a-In₂O₃, reaction In-O + NH3 → In-NH2 + H-O of one molecule with one In-O bond, at one 2.15 Å bond picked for a low product, with the attacked In bonded to 6 O, and the leaving O to 4 In at angles of 95°, 103° and 124° to the bond
functional: rev-vdW-DF2 on r2SCAN+rVV10 geometries
remark: the same calculation in r2SCAN+rVV10 missed its lab check on reaction energies; a learned potential made the glass; other bonds change too; the search is unsure in glasses with a metal
reaction energy (from the free gas and the empty glass, negative if favourable): 0.54 eV

Al(N(CH₃)₂)(CH₃)₂* -> Al(CH₃)₂* + N(CH₃)₂* on D023-ZrAl₃(110), Al terminated
functional: rev-vdW-DF2
remark: this method puts whole depositions too far uphill
reaction energy (each species adsorbed separately): -0.07 eV

hydroxylated hexagonal La₂O₃(0001) surface with 10.0 OH/nm², reaction O-H* + AlMe3 → O-AlMe2* + CH4 (first ligand exchange), 1.20 nm² cell
functional: rev-vdW-DF2//r2SCAN+rVV10
remark: not checked against measurements; other bonds change too
reaction energy (from the separated reactants to the separated products): -3.03 eV
reaction energy (from the separated reactants to the adsorbed products, before desorption): -3.20 eV
desorption energy of the gaseous product: 0.17 eV

fluorinated (0001)-oriented alpha-phase Al₂O₃, fluorine areal density 15.3×10¹⁴ cm⁻², ligand transfer F* + AlCl(CH3)2 → CH3* + AlFCl(CH3), which hands CH3 to a top Al atom (originally bonded to 3 O and 3 F; already with 1 CH3 in place of as many F), 1.37 nm² cell
functional: rev-vdW-DF2//r2SCAN+rVV10
remark: not checked against measurements; a surface atom is also pulled from its site; other bonds change too; the product has a lower form
reaction energy (from the separated reactants to the separated products): 1.46 eV
desorption energy of the gaseous product: 1.18 eV

otherwise H-covered InN(000-1), reaction C2H5* + H* → C2H6(g) (recombinative desorption) at two neighbouring top atoms (N-C2H5 and N-H), H on three top atoms in four, 1.30 nm² cell
functional: r2SCAN+rVV10
remark: not checked against measurements
reaction energy (to the separated products): 3.78 eV

breakdown of CH₂CH already adsorbed on iridium (100) into CH₂* and CH*
functional: optB88-vdW//rev-vdW-DF2
remark: not checked against measurements
reaction energy (each species adsorbed separately): -0.43 eV

the reaction SiCl2N(CH3)2* → N(CH3)2* + SiCl2* on Si-terminated Mo5Si3(110)
functional: rev-vdW-DF2
remark: not checked against measurements
reaction energy (each species adsorbed separately): -0.50 eV

reaction Si₃H₈* → SiH₃SiH₂* + SiH₃* on Si-terminated tetragonal MoSi₂(112) precovered with 6.5 Br per nm², 1.24 nm² cell
functional: r2SCAN+rVV10//rev-vdW-DF2
remark: not checked against measurements; the surface itself rearranges; the layer rearranges into a higher form than its reference, and a lower one may exist; the layer has a lower arrangement that the search missed
reaction energy (each species adsorbed separately): 0.02 eV

a-TeO₂, reaction Te-O + NH3 → Te-NH2 + H-O of one molecule with one Te-O bond, lowest found in a search over such bonds
functional: r2SCAN on r2SCAN+rVV10 geometries
remark: the same calculation in r2SCAN+rVV10 missed its lab check on reaction energies; a learned potential made the glass
reaction energy (from the free gas and the empty glass, negative if favourable): 0.23 eV

bare germanium (001) wafer surface, 2×1 reconstructed, reaction In (adatom) + Ge (top layer) → In (top layer) + Ge (adatom) (an adatom's exchange into the top layer), 2.56 nm² cell
functional: HSE06-D3(BJ)//r2SCAN+rVV10
remark: not checked against measurements
reaction energy: 0.44 eV

a-Al₃O₃N, reaction Al-N + NH3 → Al-NH2 + H-N of one molecule with one Al-N bond, at one 1.91 Å bond picked as typical, with the attacked Al bonded to 1 O and 3 N, and the leaving N to 4 Al at angles of 87°, 113° and 114° to the bond
functional: r2SCAN on r2SCAN+rVV10 geometries
remark: the same calculation in r2SCAN+rVV10 missed its lab check on reaction energies; a learned potential made the glass; other bonds change too; the search is unsure in glasses with a metal; the attacked bond doesn't fully break
reaction energy (from the free gas and the empty glass, negative if favourable): 2.19 eV

surface reaction NH₃* + Br* → NH₂* + HBr* on an Si/Ti-terminated C54-TiSi₂(131) slab in the a < b < c axis setting
functional: optB88-vdW//rev-vdW-DF2
remark: not checked against measurements
reaction energy (each species adsorbed separately): 1.79 eV

reaction HfCp2Cl2* + H* → HfCpCl2* + CpH* on Si-terminated HfSi(210) (axes b < c < a)
functional: rev-vdW-DF2
remark: this method puts whole depositions too far uphill
reaction energy (each species adsorbed separately): -0.21 eV

the reaction Si(CH3)2(OCH(CH2N(CH3)2)(CH3))* → Si(CH3)(OCH(CH2N(CH3)2)(CH3))* + CH3* on Ni(111)
functional: rev-vdW-DF2
remark: not checked against measurements
reaction energy (each species adsorbed separately): -0.12 eV

hydrogenated amorphous carbon (a-C:H) with 36% H (modelled as C96H54), reaction C=C + NH3 → C(NH2)-CH of one molecule with one C=C bond, at one 1.32 Å bond picked as typical, with the attacked C bonded to 3 C, and the double bond's other C to 3 C at angles of 116° and 126° to the bond
functional: PBE0-D3(BJ) on r2SCAN+rVV10 geometries
remark: the same calculation in r2SCAN+rVV10 missed its lab check on reaction energies; the glass is a bond-switching model
reaction energy (from the free gas and the empty glass, negative if favourable): 1.20 eV

the reaction CO* → C* + O* on Si-terminated tetragonal WSi2(112) precovered with 14.5 Si per nm², 1.24 nm² cell
functional: optB88-vdW//rev-vdW-DF2
remark: not checked against measurements; the surface itself rearranges; the layer rearranges into a lower form than its reference; an adsorbed state may be short-lived; the search may have missed a lower arrangement of the layer
reaction energy (each species adsorbed separately): -2.38 eV

amorphous La2Si2O7, reaction La-O + HBr → La-Br + H-O of one molecule with one La-O bond, at one 2.64 Å bond picked as typical, with the attacked La bonded to 8 O, and the leaving O to 1 Si and 3 La at angles of 94°, 98° and 113° to the bond
functional: r2SCAN+rVV10
remark: this method missed its lab check on reaction energies; a learned potential made the glass; other bonds change too; the search is unsure in glasses with a metal; the molecule falls apart with no barrier; the attacked bond doesn't fully break
reaction energy (from the free gas and the empty glass, negative if favourable): 0.04 eV

dissociation of adsorbed HCl into Cl* and H* on Mo(321) at a Cl precoverage of 7.2 nm⁻², 1.11 nm² cell
functional: RPBE//rev-vdW-DF2
remark: not checked against measurements
reaction energy (each species adsorbed separately): -1.52 eV

MgF2(110), ligand transfer F* + SiCl3(CH3) → Cl* + SiFCl2(CH3), which hands Cl to a top Mg atom (originally bonded to 5 F), 1.58 nm² cell
functional: RPBE//r2SCAN+rVV10
remark: not checked against measurements; the ligand ends on another atom
reaction energy (from the most strongly bound state found to the separated products): 0.15 eV

the reaction SiH2Cl2* → SiH2Cl* + Cl* on Ni-terminated δ-Ni2Si(100) (axes b < a < c) precovered with 2.9 PF3 per nm², 1.05 nm² cell
functional: RPBE//rev-vdW-DF2
remark: not checked against measurements; the layer rearranges into a higher form than its reference, and a lower one may exist; it may split as it lands
reaction energy (each species adsorbed separately): -0.39 eV

the reaction CH3OH* + Cl* → CH3O* + HCl* on Rh(211) precovered with 5.6 Cl per nm², 1.07 nm² cell
functional: r2SCAN+rVV10//rev-vdW-DF2
remark: not checked against measurements; the slab's lower magnetic state isn't used
reaction energy (each species adsorbed separately): 1.02 eV

the reaction Ta(CH3O)5(NH3)* → Ta(CH3O)5(NH2)* + H* on N-terminated ε-TaN(10-11)
functional: RPBE//rev-vdW-DF2
remark: this method puts whole depositions too far uphill
reaction energy (each species adsorbed separately): -0.17 eV

a-SiO₂ surface, OH coverage 4.1 nm⁻², etch step (*O)2Si(OH)2 + HF(g) + NH3(g) → (*O)2SiF(OH) + H2O(g) + NH3(g) (HF replacing OH, with NH3 as the proton's relay), at a site where one Si atom starts bonded to O at 1.60, O at 1.63, O at 1.64, O at 1.64 Å, 1.45 nm² cell
functional: r2SCAN+rVV10
remark: not checked against measurements; one patch of a glass that a learned potential made; one site of one small amorphous model; the surface is metastable, as it has a lower form
reaction energy (from the separated reactants to the separated products): -0.26 eV
reaction energy (from the separated reactants to the separated products, at the best site found): -0.31 eV
reaction energy (from the separated reactants to the adsorbed products, before desorption): -1.25 eV
desorption energy of both gaseous products: 0.99 eV

the reaction Ni(tmeda)Cl2* → Ni(CH3N(CH3)CH2CHN(CH3)CH3)Cl2* + H* on Ni/Si-terminated NiSi(010) (axes b < a < c), tmeda: tetramethylethylenediamine
functional: RPBE//rev-vdW-DF2
remark: this method puts whole depositions too far uphill; may be bound too weakly, as this method favours another spin; may include a sideways shift of the top layer, which this method favours
reaction energy (each species adsorbed separately): 0.53 eV